Relaxed structures from a DFT study of W on Si's site at the C core of the basal 90° Shockley partial in SiC (P63mc)

They can include metastable forms and reference structures, such as a clean host or a free molecule. Learned potentials proposed many of the starting structures, and made any amorphous part.

The defect in the dipole's cell (C448Si447W, charge +2), relaxed in r2SCAN:
896
Lattice="19.5527 -20.1928 -1.5565 17.7566 20.1928 1.5522 0 0 12.3107" pbc="T T T"
Si 8.986 -2.392 -0.18
C 8.894 -5.504 -0.062
C 17.578 -17.965 -0.017
Si 19.362 -17.338 -0.012
C 19.455 -15.449 -0.013
Si 15.937 -14.794 -0.013
Si 21.237 -14.818 -0.014
C 15.971 -12.904 -0.013
C 21.284 -12.921 -0.015
Si 14.206 -12.275 -0.013
Si 19.51 -12.284 -0.014
Si 24.854 -12.305 -0.022
C 14.206 -10.401 -0.013
C 19.522 -10.395 -0.012
C 24.867 -10.399 -0.016
Si 12.432 -9.792 -0.014
Si 17.743 -9.764 -0.012
Si 23.084 -9.753 -0.013
Si 28.435 -9.758 -0.017
C 12.414 -7.917 -0.019
C 17.723 -7.872 -0.01
C 23.077 -7.845 -0.01
C 28.443 -7.832 -0.01
Si 8.888 -7.36 -0.035
Si 14.175 -7.284 -0.012
Si 19.492 -7.24 -0.01
Si 24.859 -7.196 -0.009
Si 30.235 -7.204 -0.018
C 14.133 -5.406 -0.008
C 19.438 -5.35 -0.008
C 24.83 -5.286 -0.004
C 30.261 -5.288 -0.022
Si 10.653 -4.892 -0.018
Si 5.405 -4.834 -0.017
Si 15.88 -4.749 -0.006
Si 21.204 -4.705 -0.009
Si 32.08 -4.689 -0.013
Si 26.619 -4.617 0.03
C 10.657 -3.057 -0.007
C 5.479 -2.915 -0.014
C 15.777 -2.857 0.001
C 21.088 -2.811 -0.011
C 32.164 -2.783 -0.018
Si 3.746 -2.289 0.006
Si 13.997 -2.255 0.004
Si 19.27 -2.197 -0.005
Si 24.642 -2.115 0.012
Si 30.373 -2.107 -0.03
C 3.969 -0.375 0.043
C 13.788 -0.366 0.028
C 19.057 -0.312 -0.002
C 36.008 -0.304 -0.009
C 26.564 -2.684 0.091
Si 12.004 0.231 0.071
W 5.913 0.197 0.18
Si 27.17 0.538 0.37
Si 9.433 0.203 1.216
C 8.087 -3.032 1.37
Si 25.079 0.535 1.404
C 8.974 2.091 1.419
C 20.228 -17.98 1.53
Si 22.025 -17.353 1.541
C 22.119 -15.465 1.526
C 16.806 -15.432 1.525
Si 18.58 -14.805 1.525
Si 23.914 -14.843 1.525
C 13.327 -12.882 1.527
C 18.624 -12.911 1.525
C 23.955 -12.94 1.518
Si 16.856 -12.28 1.525
Si 22.177 -12.291 1.523
C 11.551 -10.41 1.526
C 16.862 -10.397 1.526
C 22.193 -10.395 1.525
C 27.541 -10.409 1.521
Si 9.775 -9.81 1.524
Si 15.086 -9.776 1.526
Si 20.409 -9.76 1.527
Si 25.762 -9.752 1.524
C 9.767 -7.942 1.512
C 15.065 -7.893 1.526
C 20.393 -7.862 1.529
C 25.763 -7.832 1.528
Si 11.535 -7.33 1.526
Si 16.827 -7.256 1.529
Si 22.169 -7.224 1.529
Si 27.55 -7.186 1.534
C 6.261 -5.452 1.517
C 11.514 -5.466 1.53
C 16.775 -5.371 1.532
C 22.12 -5.331 1.531
C 27.558 -5.268 1.546
Si 8.04 -4.891 1.461
Si 13.25 -4.79 1.53
Si 18.53 -4.725 1.532
Si 23.893 -4.675 1.533
Si 29.384 -4.655 1.531
C 2.88 -2.877 1.546
C 13.174 -2.897 1.542
C 18.415 -2.832 1.534
C 23.776 -2.781 1.535
C 29.455 -2.759 1.532
Si 6.39 -2.408 1.534
Si 11.409 -2.317 1.529
Si 16.616 -2.217 1.542
Si 21.94 -2.174 1.533
Si 33.113 -2.173 1.525
C 1.333 -0.319 1.548
C 21.694 -0.292 1.53
C 33.36 -0.281 1.499
Si 19.896 0.329 1.54
Si 35.155 0.337 1.521
Si 29.925 0.395 1.523
C 3.345 2.192 1.547
C 19.727 2.221 1.542
Si 10.773 2.763 1.521
Si 16.161 2.823 1.546
Si 21.471 2.865 1.54
Si 31.856 2.895 1.542
C 5.251 4.695 1.528
C 10.692 4.66 1.531
C 16.071 4.713 1.542
C 21.398 4.75 1.545
C 31.921 4.78 1.541
Si 7.064 5.316 1.511
Si 12.479 5.32 1.54
Si 17.843 5.356 1.542
Si 28.426 5.458 1.547
C 7.079 7.228 1.525
C 12.446 7.228 1.54
C 17.8 7.252 1.542
C 23.12 7.284 1.547
C 28.427 7.323 1.542
Si 10.66 7.859 1.538
Si 16.016 7.871 1.542
Si 21.344 7.886 1.544
Si 26.652 7.914 1.548
C 10.66 9.773 1.541
C 16.008 9.765 1.543
C 21.33 9.767 1.542
C 26.645 9.778 1.538
Si 14.231 10.403 1.543
Si 19.559 10.393 1.542
Si 24.87 10.38 1.54
C 14.252 12.309 1.545
C 19.572 12.287 1.543
C 24.868 12.253 1.535
Si 16.039 12.928 1.545
Si 21.346 12.89 1.541
C 16.095 14.824 1.547
C 21.386 14.782 1.542
Si 17.886 15.445 1.547
Si 16.248 17.993 1.549
Si 27.661 -2.092 1.606
C 11.166 -0.422 1.596
C 16.394 -0.331 1.559
Si 3.114 0.311 1.591
Si 14.578 0.285 1.584
C 14.386 2.178 1.551
C 30.083 2.288 1.557
C 24.911 2.387 1.551
Si 5.151 2.816 1.578
Si 26.663 2.991 1.601
C 26.666 4.847 1.573
Si 23.149 5.403 1.551
C 18.003 17.345 1.552
C 28.156 -0.239 1.736
C 6.886 -0.522 1.818
C 8.325 -0.552 2.519
Si 8.837 -2.384 2.925
Si 8.887 -7.347 3.047
C 8.884 -5.481 3.024
Si 24.683 -2.119 3.044
C 24.411 -0.237 3
C 30.82 -0.249 3.013
Si 22.555 0.36 3.049
Si 7.954 2.733 2.978
C 7.958 4.643 3.026
C 17.573 -17.964 3.063
Si 19.358 -17.336 3.067
C 19.452 -15.447 3.064
Si 15.947 -14.78 3.065
Si 21.236 -14.816 3.064
C 15.978 -12.896 3.065
C 21.283 -12.919 3.062
Si 14.209 -12.277 3.067
Si 19.509 -12.284 3.064
Si 24.857 -12.307 3.057
C 14.209 -10.404 3.066
C 19.521 -10.395 3.066
C 24.868 -10.4 3.062
Si 12.434 -9.797 3.064
Si 17.742 -9.765 3.066
Si 23.085 -9.753 3.064
Si 28.435 -9.757 3.063
C 12.421 -7.927 3.06
C 17.721 -7.874 3.068
C 23.078 -7.845 3.067
C 28.443 -7.831 3.073
Si 14.177 -7.286 3.064
Si 19.491 -7.24 3.068
Si 24.86 -7.198 3.067
Si 30.235 -7.204 3.074
C 14.136 -5.407 3.066
C 19.436 -5.352 3.071
C 24.833 -5.289 3.068
C 30.263 -5.289 3.083
Si 5.411 -4.827 3.067
Si 10.63 -4.842 3.053
Si 15.879 -4.747 3.071
Si 21.201 -4.707 3.07
Si 32.086 -4.697 3.073
Si 26.622 -4.62 3.075
C 5.501 -2.931 3.073
C 10.591 -2.946 3.061
C 15.774 -2.853 3.079
C 21.081 -2.815 3.07
C 32.183 -2.802 3.077
C 26.572 -2.688 3.078
Si 3.782 -2.254 3.08
Si 13.988 -2.249 3.088
Si 19.267 -2.199 3.074
Si 30.411 -2.111 3.069
C 13.703 -0.366 3.142
C 3.986 -0.349 3.099
C 19.047 -0.315 3.073
C 35.999 -0.302 3.072
Si 0.49 0.324 3.096
Si 17.252 0.312 3.086
Si 32.56 0.362 3.05
C 6.068 2.14 3.068
C 11.668 2.119 3.089
C 17.073 2.205 3.082
C 22.355 2.247 3.081
C 32.71 2.255 3.074
C 27.527 2.377 3.147
Si 13.465 2.785 3.091
Si 18.829 2.844 3.079
Si 24.072 2.929 3.101
Si 34.481 2.873 3.074
Si 29.276 2.999 3.092
C 13.381 4.682 3.081
C 18.743 4.731 3.08
C 24.032 4.802 3.1
C 29.3 4.851 3.082
Si 9.768 5.286 3.066
Si 15.164 5.337 3.082
Si 20.503 5.374 3.082
Si 25.784 5.444 3.106
Si 31.069 5.437 3.08
C 9.761 7.209 3.074
C 15.124 7.24 3.081
C 20.465 7.264 3.082
C 25.771 7.312 3.09
Si 7.982 7.868 3.069
Si 13.338 7.863 3.081
Si 18.685 7.877 3.081
Si 23.995 7.902 3.085
Si 29.311 7.918 3.081
C 13.334 9.768 3.082
C 18.673 9.766 3.081
C 23.985 9.772 3.079
Si 11.556 10.422 3.081
Si 16.899 10.398 3.082
Si 22.213 10.387 3.08
C 11.57 12.344 3.084
C 16.919 12.297 3.083
C 22.219 12.272 3.079
Si 18.697 12.913 3.083
Si 23.993 12.86 3.074
Si 13.366 12.951 3.083
C 18.751 14.806 3.085
C 13.412 14.852 3.084
Si 20.53 15.413 3.088
Si 15.219 15.466 3.086
C 15.328 17.366 3.087
Si 18.896 17.972 3.095
Si 11.834 0.22 3.193
Si 5.766 0.269 3.184
Si 27.874 0.565 3.442
Si 8.365 0.217 4.323
C 8.063 -3.01 4.504
Si 29.968 0.541 4.471
C 8.8 2.081 4.505
C 20.229 -17.978 4.603
Si 22.028 -17.352 4.606
C 22.119 -15.463 4.6
C 16.804 -15.434 4.604
Si 18.579 -14.806 4.604
Si 23.915 -14.84 4.595
C 13.324 -12.889 4.606
C 18.624 -12.912 4.604
C 23.954 -12.937 4.595
Si 16.856 -12.279 4.605
Si 22.177 -12.29 4.6
C 11.552 -10.41 4.603
C 16.861 -10.397 4.606
C 22.192 -10.394 4.603
C 27.54 -10.409 4.598
Si 9.776 -9.811 4.599
Si 15.086 -9.775 4.605
Si 20.409 -9.758 4.604
Si 25.762 -9.751 4.602
C 9.768 -7.945 4.585
C 15.064 -7.891 4.605
C 20.394 -7.859 4.606
C 25.762 -7.83 4.607
Si 11.534 -7.328 4.591
Si 16.827 -7.256 4.607
Si 22.171 -7.221 4.606
Si 27.545 -7.177 4.612
C 6.26 -5.46 4.598
C 11.512 -5.461 4.586
C 16.774 -5.371 4.61
C 22.127 -5.325 4.608
C 27.535 -5.244 4.625
Si 8.027 -4.877 4.561
Si 13.255 -4.801 4.606
Si 18.529 -4.726 4.61
Si 23.905 -4.668 4.606
Si 29.339 -4.604 4.608
C 2.893 -2.864 4.617
C 13.188 -2.919 4.616
C 18.413 -2.833 4.613
C 23.81 -2.766 4.598
C 29.338 -2.631 4.604
Si 11.428 -2.369 4.633
Si 6.385 -2.305 4.614
Si 16.617 -2.217 4.618
Si 21.952 -2.172 4.602
Si 33.124 -2.174 4.607
C 1.363 -0.317 4.634
C 16.408 -0.331 4.625
C 21.694 -0.293 4.579
C 33.36 -0.282 4.605
Si 14.603 0.287 4.643
Si 19.895 0.328 4.602
Si 35.153 0.339 4.615
Si 25.119 0.387 4.599
C 3.367 2.189 4.63
C 14.401 2.18 4.625
C 19.722 2.221 4.616
C 24.958 2.285 4.632
C 30.141 2.391 4.62
Si 10.698 2.691 4.602
Si 5.193 2.797 4.637
Si 16.168 2.826 4.621
Si 21.465 2.865 4.617
Si 31.889 2.938 4.616
C 10.658 4.62 4.611
C 5.257 4.691 4.614
C 16.075 4.715 4.62
C 21.395 4.752 4.62
C 26.663 4.834 4.648
C 31.941 4.809 4.617
Si 7.067 5.303 4.589
Si 12.46 5.3 4.617
Si 17.845 5.357 4.62
Si 23.142 5.416 4.627
Si 28.426 5.447 4.63
C 7.082 7.223 4.603
C 12.438 7.217 4.617
C 17.801 7.252 4.62
C 23.116 7.292 4.624
C 28.427 7.316 4.623
Si 10.657 7.859 4.614
Si 16.017 7.871 4.62
Si 21.341 7.889 4.621
Si 26.653 7.913 4.626
C 10.659 9.774 4.618
C 16.009 9.766 4.62
C 21.329 9.769 4.619
C 26.645 9.776 4.616
Si 14.232 10.405 4.62
Si 19.558 10.394 4.62
Si 24.871 10.381 4.617
C 14.252 12.312 4.622
C 19.573 12.288 4.621
C 24.869 12.257 4.612
Si 16.039 12.929 4.622
Si 21.347 12.892 4.62
C 16.095 14.825 4.624
C 21.391 14.781 4.621
Si 17.886 15.447 4.626
C 18.001 17.349 4.632
Si 16.246 17.993 4.628
Si 27.378 -2.063 4.673
C 6.607 -0.401 4.69
Si 3.173 0.302 4.665
Si 26.669 2.973 4.675
C 11.03 -0.538 4.843
C 26.894 -0.232 4.798
C 9.49 -0.558 5.534
Si 8.985 -2.392 5.978
C 17.577 -17.965 6.138
Si 19.361 -17.337 6.14
C 19.454 -15.448 6.141
Si 15.937 -14.793 6.142
Si 21.237 -14.817 6.139
C 15.971 -12.904 6.143
C 21.284 -12.919 6.14
Si 14.206 -12.275 6.143
Si 19.51 -12.284 6.142
Si 24.855 -12.304 6.133
C 14.206 -10.401 6.143
C 19.522 -10.395 6.143
C 24.867 -10.398 6.14
Si 12.431 -9.792 6.142
Si 17.743 -9.764 6.144
Si 23.084 -9.752 6.142
Si 28.435 -9.758 6.138
C 12.414 -7.917 6.138
C 17.722 -7.872 6.145
C 23.077 -7.845 6.145
C 28.443 -7.831 6.146
Si 8.887 -7.358 6.122
Si 14.175 -7.284 6.144
Si 19.492 -7.239 6.146
Si 24.859 -7.196 6.146
Si 30.235 -7.204 6.137
C 8.893 -5.505 6.096
C 14.133 -5.406 6.148
C 19.438 -5.35 6.148
C 30.261 -5.288 6.133
Si 10.652 -4.893 6.139
Si 5.408 -4.818 6.134
Si 15.879 -4.749 6.15
Si 21.204 -4.705 6.146
Si 32.08 -4.689 6.142
C 5.492 -2.924 6.136
C 21.088 -2.811 6.144
C 32.163 -2.783 6.137
Si 30.373 -2.107 6.125
C 24.234 -0.261 6.103
C 36.012 -0.304 6.145
C 30.642 -0.216 6.078
Si 22.491 0.351 6.129
Si 32.492 0.372 6.122
C 11.692 2.121 6.144
Si 7.959 2.731 6.091
C 7.96 4.646 6.125
Si 9.766 5.289 6.144
Si 7.982 7.869 6.145
C 24.83 -5.286 6.151
Si 26.619 -4.617 6.186
C 10.658 -3.059 6.151
C 15.777 -2.857 6.158
C 26.564 -2.684 6.246
Si 13.997 -2.255 6.161
Si 3.788 -2.242 6.162
Si 19.269 -2.197 6.15
Si 24.642 -2.115 6.167
C 13.789 -0.366 6.185
C 4.057 -0.345 6.22
C 19.057 -0.312 6.153
Si 12.002 0.229 6.23
Si 0.493 0.325 6.161
Si 17.247 0.311 6.166
C 6.1 2.142 6.182
C 17.071 2.204 6.163
C 22.347 2.246 6.151
C 32.698 2.257 6.153
C 27.515 2.354 6.226
Si 13.475 2.797 6.154
Si 18.83 2.841 6.159
Si 24.066 2.934 6.154
Si 29.267 2.947 6.175
Si 34.476 2.87 6.155
C 13.385 4.689 6.156
C 18.743 4.73 6.159
C 24.029 4.804 6.158
C 29.294 4.82 6.168
Si 15.166 5.34 6.156
Si 20.504 5.372 6.16
Si 25.783 5.442 6.18
Si 31.063 5.425 6.158
C 9.761 7.212 6.151
C 15.126 7.241 6.157
C 20.465 7.263 6.16
C 25.771 7.311 6.167
Si 13.339 7.862 6.155
Si 18.686 7.878 6.159
Si 23.995 7.901 6.163
Si 29.311 7.919 6.159
C 13.335 9.766 6.157
C 18.674 9.766 6.159
C 23.985 9.771 6.157
Si 11.558 10.417 6.158
Si 16.9 10.398 6.159
Si 22.213 10.387 6.158
C 11.575 12.332 6.162
C 16.919 12.299 6.161
C 22.219 12.271 6.157
Si 13.369 12.949 6.163
Si 18.699 12.915 6.16
Si 23.993 12.86 6.153
C 13.418 14.848 6.166
C 18.754 14.81 6.162
Si 20.536 15.425 6.163
Si 15.222 15.465 6.164
C 15.334 17.364 6.167
Si 18.909 17.977 6.172
Si 5.924 0.251 6.272
Si 27.169 0.538 6.525
Si 9.423 0.21 7.361
C 8.075 -3.027 7.523
Si 8.034 -4.883 7.615
Si 25.079 0.535 7.559
C 8.971 2.097 7.57
C 20.226 -17.979 7.682
Si 22.023 -17.351 7.677
C 22.118 -15.464 7.68
C 16.806 -15.432 7.68
Si 18.58 -14.805 7.679
Si 23.913 -14.841 7.668
C 13.327 -12.882 7.682
C 18.624 -12.911 7.68
C 23.955 -12.939 7.675
Si 16.856 -12.28 7.68
Si 22.176 -12.29 7.679
C 11.551 -10.41 7.682
C 16.862 -10.397 7.681
C 22.192 -10.394 7.681
C 27.541 -10.409 7.677
Si 9.775 -9.81 7.679
Si 15.086 -9.776 7.682
Si 20.409 -9.759 7.682
Si 25.762 -9.751 7.679
C 9.767 -7.942 7.668
C 15.065 -7.893 7.682
C 20.393 -7.862 7.684
C 25.763 -7.832 7.684
Si 11.534 -7.329 7.683
Si 16.827 -7.256 7.684
Si 22.169 -7.224 7.684
Si 27.55 -7.186 7.689
C 6.259 -5.455 7.67
C 11.512 -5.465 7.687
C 16.775 -5.371 7.688
C 22.12 -5.33 7.686
C 27.558 -5.268 7.701
Si 13.248 -4.789 7.687
Si 18.53 -4.725 7.687
Si 23.893 -4.675 7.688
Si 29.384 -4.655 7.687
C 2.887 -2.871 7.691
C 13.171 -2.896 7.7
C 18.415 -2.832 7.69
C 23.776 -2.781 7.691
C 29.455 -2.759 7.687
Si 6.378 -2.366 7.676
Si 11.405 -2.314 7.685
Si 16.616 -2.217 7.698
Si 21.94 -2.174 7.688
Si 33.113 -2.173 7.68
C 1.343 -0.317 7.701
C 16.395 -0.331 7.715
C 21.694 -0.292 7.685
C 33.359 -0.281 7.652
Si 3.139 0.307 7.707
Si 14.579 0.286 7.739
Si 19.897 0.329 7.696
Si 35.154 0.338 7.673
Si 29.924 0.395 7.678
C 3.351 2.195 7.701
C 14.387 2.179 7.705
C 19.727 2.221 7.697
C 30.083 2.288 7.712
C 24.911 2.387 7.706
Si 5.173 2.808 7.687
Si 10.764 2.765 7.67
Si 16.161 2.823 7.701
Si 21.471 2.865 7.695
Si 31.855 2.895 7.697
C 5.25 4.699 7.689
C 10.692 4.662 7.686
C 16.071 4.713 7.697
C 21.398 4.75 7.7
C 26.666 4.847 7.728
C 31.921 4.78 7.697
Si 7.059 5.317 7.66
Si 12.478 5.321 7.694
Si 17.843 5.356 7.697
Si 23.149 5.403 7.706
Si 28.426 5.458 7.703
C 7.079 7.231 7.681
C 12.446 7.228 7.695
C 17.8 7.252 7.698
C 23.12 7.284 7.702
C 28.427 7.323 7.697
Si 10.659 7.859 7.692
Si 16.016 7.871 7.697
Si 21.344 7.886 7.699
Si 26.652 7.914 7.703
C 10.66 9.773 7.696
C 16.009 9.766 7.698
C 21.33 9.766 7.697
C 26.645 9.778 7.694
Si 14.231 10.403 7.698
Si 19.559 10.394 7.698
Si 24.87 10.38 7.695
C 14.253 12.31 7.701
C 19.573 12.288 7.698
C 24.868 12.252 7.69
Si 16.04 12.928 7.7
Si 21.347 12.894 7.696
C 16.096 14.824 7.702
C 21.39 14.782 7.697
Si 17.888 15.447 7.702
C 18.005 17.346 7.706
Si 16.252 17.994 7.704
Si 27.661 -2.092 7.762
C 11.161 -0.42 7.754
Si 26.663 2.991 7.756
C 6.757 -0.527 7.916
C 28.156 -0.239 7.892
C 8.278 -0.524 8.631
Si 8.817 -2.362 9.062
Si 7.955 2.737 9.116
C 17.573 -17.964 9.218
Si 19.357 -17.337 9.219
C 19.452 -15.448 9.219
Si 15.947 -14.78 9.22
Si 21.234 -14.816 9.217
C 15.978 -12.897 9.221
C 21.283 -12.92 9.218
Si 14.209 -12.277 9.222
Si 19.509 -12.284 9.22
Si 24.856 -12.306 9.212
C 14.208 -10.404 9.222
C 19.522 -10.395 9.221
C 24.868 -10.4 9.218
Si 12.434 -9.797 9.22
Si 17.742 -9.765 9.221
Si 23.085 -9.753 9.22
Si 28.435 -9.757 9.219
C 12.421 -7.927 9.216
C 17.722 -7.874 9.223
C 23.078 -7.845 9.223
C 28.443 -7.831 9.228
Si 8.886 -7.345 9.202
Si 14.177 -7.285 9.219
Si 19.491 -7.24 9.223
Si 24.86 -7.198 9.223
Si 30.235 -7.204 9.23
C 8.881 -5.477 9.178
C 14.136 -5.406 9.221
C 19.437 -5.352 9.226
C 24.833 -5.289 9.224
C 30.263 -5.289 9.238
Si 5.405 -4.834 9.216
Si 10.625 -4.836 9.207
Si 15.879 -4.747 9.227
Si 21.202 -4.707 9.225
Si 32.086 -4.697 9.228
Si 26.622 -4.62 9.23
C 5.488 -2.942 9.22
C 10.576 -2.936 9.216
C 15.774 -2.853 9.234
C 21.082 -2.815 9.226
C 32.183 -2.802 9.232
C 26.572 -2.688 9.233
Si 3.773 -2.256 9.226
Si 13.988 -2.249 9.242
Si 19.267 -2.199 9.23
Si 24.683 -2.119 9.199
Si 30.411 -2.111 9.224
C 19.048 -0.315 9.228
C 35.995 -0.302 9.224
C 24.411 -0.237 9.156
C 30.819 -0.249 9.168
Si 0.484 0.325 9.234
Si 5.745 0.261 9.246
Si 17.252 0.312 9.242
Si 22.555 0.36 9.204
Si 32.56 0.361 9.205
C 6.071 2.13 9.219
C 11.671 2.122 9.241
C 17.073 2.205 9.237
C 22.355 2.247 9.236
C 32.71 2.255 9.23
Si 13.467 2.787 9.244
Si 18.83 2.844 9.234
Si 34.481 2.873 9.228
Si 29.276 2.999 9.247
C 7.957 4.645 9.179
C 13.382 4.683 9.235
C 18.743 4.731 9.236
C 29.301 4.851 9.237
Si 9.768 5.288 9.218
Si 15.165 5.338 9.237
Si 20.504 5.374 9.237
Si 31.069 5.437 9.236
C 9.761 7.21 9.23
C 15.125 7.24 9.236
C 20.465 7.263 9.237
C 25.771 7.312 9.246
Si 7.982 7.869 9.223
Si 13.338 7.864 9.236
Si 18.686 7.878 9.236
Si 23.996 7.902 9.241
Si 29.311 7.918 9.237
C 13.334 9.769 9.237
C 18.673 9.766 9.236
C 23.985 9.772 9.235
Si 11.556 10.422 9.235
Si 16.9 10.398 9.237
Si 22.213 10.387 9.235
C 11.57 12.344 9.239
C 16.919 12.298 9.238
C 22.218 12.271 9.234
Si 18.698 12.914 9.237
Si 23.992 12.862 9.228
Si 13.367 12.952 9.238
C 18.753 14.808 9.24
C 13.412 14.852 9.239
Si 20.534 15.421 9.236
Si 15.219 15.466 9.24
C 15.328 17.366 9.24
Si 18.904 17.977 9.244
C 3.972 -0.353 9.256
C 13.704 -0.365 9.298
Si 11.837 0.223 9.342
C 27.527 2.377 9.303
Si 24.072 2.929 9.256
C 24.032 4.802 9.256
Si 25.784 5.444 9.262
Si 27.874 0.565 9.597
Si 8.41 0.246 10.43
Si 29.968 0.54 10.627
Si 23.911 -14.841 10.748
C 9.768 -7.944 10.74
Si 11.533 -7.326 10.745
C 11.511 -5.458 10.739
Si 8.026 -4.879 10.714
C 8.057 -3.001 10.658
C 21.694 -0.292 10.735
C 8.81 2.095 10.651
Si 5.17 2.803 10.738
Si 7.069 5.303 10.738
C 20.228 -17.979 10.758
Si 22.02 -17.35 10.759
C 22.118 -15.465 10.755
C 16.804 -15.434 10.759
Si 18.579 -14.806 10.76
C 13.324 -12.889 10.761
C 18.624 -12.913 10.759
C 23.955 -12.94 10.75
Si 16.856 -12.279 10.761
Si 22.176 -12.29 10.756
C 11.551 -10.41 10.758
C 16.861 -10.397 10.761
C 22.193 -10.395 10.758
C 27.54 -10.41 10.754
Si 9.776 -9.811 10.754
Si 15.086 -9.775 10.76
Si 20.409 -9.759 10.76
Si 25.762 -9.751 10.757
C 15.065 -7.891 10.76
C 20.395 -7.86 10.762
C 25.762 -7.83 10.762
Si 16.827 -7.256 10.762
Si 22.171 -7.221 10.762
Si 27.545 -7.177 10.767
C 6.257 -5.457 10.754
C 16.774 -5.371 10.765
C 22.127 -5.325 10.763
C 27.535 -5.244 10.78
Si 13.255 -4.8 10.76
Si 18.53 -4.726 10.765
Si 23.905 -4.668 10.762
Si 29.339 -4.604 10.763
C 2.88 -2.872 10.765
C 13.185 -2.917 10.77
C 18.414 -2.833 10.768
C 23.811 -2.766 10.754
C 29.338 -2.631 10.759
Si 6.364 -2.365 10.751
Si 11.424 -2.367 10.783
Si 16.617 -2.217 10.773
Si 21.952 -2.172 10.758
Si 33.124 -2.174 10.762
Si 27.379 -2.063 10.828
C 6.603 -0.411 10.816
C 1.34 -0.318 10.783
C 16.408 -0.331 10.78
C 33.36 -0.282 10.76
Si 3.129 0.308 10.775
Si 14.605 0.288 10.797
Si 19.895 0.328 10.757
Si 35.152 0.338 10.768
Si 25.119 0.387 10.755
C 3.357 2.189 10.78
C 14.402 2.181 10.779
C 19.722 2.221 10.772
C 24.958 2.285 10.787
C 30.141 2.391 10.776
Si 10.716 2.701 10.753
Si 16.169 2.826 10.776
Si 21.465 2.865 10.772
Si 31.889 2.937 10.771
Si 26.669 2.973 10.83
C 10.662 4.625 10.765
C 5.256 4.687 10.768
C 16.075 4.715 10.775
C 21.395 4.752 10.776
C 26.663 4.834 10.804
C 31.941 4.809 10.773
Si 12.465 5.303 10.771
Si 17.845 5.357 10.775
Si 23.142 5.416 10.782
Si 28.426 5.447 10.786
C 7.082 7.221 10.759
C 12.439 7.219 10.772
C 17.802 7.253 10.775
C 23.116 7.292 10.779
C 28.427 7.316 10.778
Si 10.658 7.86 10.768
Si 16.018 7.871 10.774
Si 21.341 7.889 10.776
Si 26.653 7.913 10.781
C 10.659 9.774 10.773
C 16.009 9.766 10.775
C 21.329 9.768 10.775
C 26.645 9.776 10.771
Si 14.232 10.406 10.775
Si 19.558 10.394 10.775
Si 24.87 10.382 10.772
C 14.252 12.312 10.777
C 19.571 12.286 10.776
C 24.869 12.257 10.768
Si 16.039 12.929 10.777
Si 21.345 12.89 10.773
C 16.094 14.825 10.778
C 21.387 14.777 10.774
Si 17.886 15.447 10.777
C 18 17.348 10.781
Si 16.245 17.993 10.78
C 11.025 -0.534 10.995
C 26.894 -0.232 10.953
C 9.482 -0.556 11.68
C 30.643 -0.216 12.233
Si 8.017 2.753 12.245
C 24.234 -0.261 12.259
Si 0.484 0.325 12.316
Si 17.247 0.312 12.322
Si 22.491 0.351 12.284
Si 32.493 0.372 12.278
C 11.695 2.122 12.299
C 6.112 2.156 12.324
C 17.071 2.204 12.318
C 22.347 2.246 12.307
C 32.698 2.256 12.309
Si 13.479 2.799 12.31
Si 18.83 2.841 12.314
Si 24.066 2.934 12.31
Si 29.267 2.947 12.33
Si 34.476 2.869 12.311
C 7.965 4.649 12.279
C 13.386 4.69 12.311
C 18.743 4.73 12.314
C 24.029 4.804 12.314
C 29.294 4.82 12.323
Si 9.777 5.294 12.3
Si 15.168 5.341 12.312
Si 20.504 5.372 12.315
Si 25.783 5.442 12.336
Si 31.063 5.425 12.314
C 9.762 7.213 12.307
C 15.126 7.241 12.313
C 20.465 7.263 12.315
C 25.77 7.311 12.322
Si 7.981 7.868 12.301
Si 13.339 7.863 12.311
Si 18.685 7.877 12.315
Si 23.995 7.901 12.318
Si 29.311 7.919 12.314
C 13.336 9.766 12.313
C 18.673 9.766 12.314
C 23.985 9.772 12.312
Si 11.558 10.417 12.313
Si 16.899 10.398 12.315
Si 22.212 10.386 12.313
C 11.575 12.332 12.317
C 16.918 12.298 12.316
C 22.218 12.271 12.312
Si 13.369 12.949 12.318
Si 18.697 12.913 12.315
Si 23.992 12.858 12.308
C 13.418 14.848 12.321
C 18.75 14.807 12.317
Si 20.53 15.415 12.312
Si 15.222 15.465 12.319
C 15.334 17.364 12.322
Si 18.895 17.974 12.322
C 27.515 2.354 12.382
